At the hybrid DFT (HSE06) level, TiZn (P4/mmm) shows an average DOS within approximately ±0.2 eV of the Fermi level of 0.693 states/eV per atom and a Fermi-surface average of v_F of 3.387 10⁵ m/s. According to MGGAC, the (10-10) surface of Ti3Al (P63/mmc) (4.9 Å film) has a work function of 3.74 eV. According to hybrid DFT (HSE06), an YPt2Pd3(0001) slab (R-3m) (7.0-Å-thick slab) has a computed bandgap energy of 0.00 eV. At the DFT-PBEsol level, substitutional zinc on the silver site (Zn_{Ag}) in CaAg2In5 (Immm) (1 in every 6 substituted) shows a ΔE_sub of 0.26 eV. According to PBEsol+DMFT, N substituting for C in γ-MoC (P-6m2) (1 in 18) has a maximum long-time d-shell magnetic moment in the paramagnetic phase of 0.029 Bohr magnetons and a maximum equal-time d-shell moment of 1.708 Bohr magnetons. According to HSEsol, a La4GeSb(001) slab (P21/m) (8.6-Å-thick slab) has an average DOS within approximately ±0.2 eV of the Fermi level of 1.047 states/eV per atom. According to DFT (r2SCAN), substitutional silicon on the aluminum site (Si_{Al}) (next to 12 Al) in NiAl7 (Fm-3m) (1 in every 28 substituted) has a lattice constant a of 7.782 Å, a doped-site bond distance d_avg, averaged over the 12 nearest neighbours of 2.739 Å and a per-atom volume change ΔV/V_0 of -0.676 %. According to hybrid DFT (HSE06), a neutral S vacancy in BaHSI (P63mc) (32-atom cell) has a computed widest band gap in the vicinity of the Fermi level of 4.475 eV and a computed energy gap between occupied and unoccupied states of 4.475 eV. According to r2SCAN+SOC, a Rb2NaRhBr6(10-10) slab (P-3m1) (12.7-Å-thick slab) (remark: doubtful: it includes the strain energy of another functional's geometry) has a γ_surf of 0.10 J/m². According to DFT-PBEsol, the (10-11) surface of Ca6Sn2O (P-3m1) (12.3 Å film) has a γ_surf of 0.80 J/m². According to r2SCANh, S substituting for Se in MgSeO4 (I-4) (1 in 8) has a computed widest band gap in the vicinity of the Fermi level of 5.905 eV and a computed energy gap between occupied and unoccupied states of 5.905 eV. At the MACE-MPA-0 (machine-learned potential) level, In6HgTe4 (P-1) shows a formation energy of -0.21 eV atom⁻¹.